{"formula": "GeTiV", "sg": "I4/mmm", "case": "applied [100]–[001] shear of +6.75%", "xc": "PBEsol", "density of electronic states g(E) within roughly 0.2 eV on either side of the Fermi level [states/eV per atom]": 0.599, "strain energy [meV/atom]": 17.43, "shear stress τ [GPa]": 5.588}
{"formula": "Y4Sb3Se", "sg": "Pmm2", "xc": "AM05", "density of electronic states g(E) within roughly 0.2 eV on either side of the Fermi level [states/eV per atom]": 0.356}
{"formula": "Ni₂PdY₄Zn", "sg": "R3̄m", "xc": "WC", "density of electronic states g(E) within roughly 0.2 eV on either side of the Fermi level [states/eV per atom]": 0.745}
{"formula": "ordered Ta₀.₅Nb₀.₅Zn₃", "sg": "P4/mmm", "xc": "PBEsol", "density of electronic states g(E) within roughly 0.2 eV on either side of the Fermi level [states/eV per atom]": 0.334, "shear modulus (VRH average) [GPa]": 83.66, "Hill-averaged Young's modulus [GPa]": 210.4, "elastic tensor component C11 [GPa]": 223.9, "elastic tensor component C12 [GPa]": 104.9, "elastic tensor component C13 [GPa]": 104.1}
{"formula": "Hf₈In", "sg": "I4/mmm", "case": "cell parameters taken from Ti₈In", "xc": "r2SCAN", "density of electronic states g(E) within roughly 0.2 eV on either side of the Fermi level [states/eV per atom]": 0.751}
{"formula": "BaSrSi4", "sg": "P2/m", "xc": "LDA", "density of electronic states g(E) within roughly 0.2 eV on either side of the Fermi level [states/eV per atom]": 0.245}
{"formula": "B2 NiZn", "xc": "OFR2", "density of electronic states g(E) within roughly 0.2 eV on either side of the Fermi level [states/eV per atom]": 0.586, "mean Fermi speed [10⁵ m/s]": 4.664}
{"formula": "Cr2Fe5Pd3", "sg": "P2/m", "xc": "r2SCAN", "remark": "doubtful", "density of electronic states g(E) within roughly 0.2 eV on either side of the Fermi level [states/eV per atom]": 0.634, "spin polarization ratio near the Fermi energy [%]": -43.28, "maximum local spin moment [μ_B]": 3.236}